First-principles data

Rb2O [I41/amd] by GAM => formation enthalpy -0.57 eV per atom; vs expt.: Rb2O (Fm-3m): formation enthalpy = -78.9 kcal/mol (marked doubtful in source)
Zr2TiCo2Si3 [Cmc21] by DFT-r2SCAN => DOS near E_F (about ±0.4 eV) 0.731 states/eV per atom